Simulation summary

tetragonal Ta₃Pd₂ (space group I4/mmm, No. 139) / r²SCAN-L / atomic volume 16.9 Å³/atom
tetragonal CuAgB₂S₄ (space group I4̄, No. 82), +2.4% isotropic strain within the (100) plane / PBEsol+U / atomic volume 15.1 Å³/atom
antifluorite dimagnesium germanide / LDA / atomic volume 20.7 Å³/atom
orthorhombic ZnSbTe (space group Pmn2₁, No. 31) / PET-OMat-S (machine-learned potential) / atomic volume 27.4 Å³/atom
hexagonal TaZr₃C₂N₂ (space group P6̄m2, No. 187) / PBEsol / atomic volume 11.8 Å³/atom
tetragonal ZrTiPt₂Si₂ (space group P4̄m2, No. 115), -1.6% isotropic strain within the (100) plane / r2SCAN / atomic volume 17.6 Å³/atom
orthorhombic CuS₂Cl (space group C222₁, No. 20) / LDA / atomic volume 20.0 Å³/atom
orthorhombic PdAuNiIn (space group Pmmm, No. 47) / PET-OMat-S (machine-learned potential) / atomic volume 16.0 Å³/atom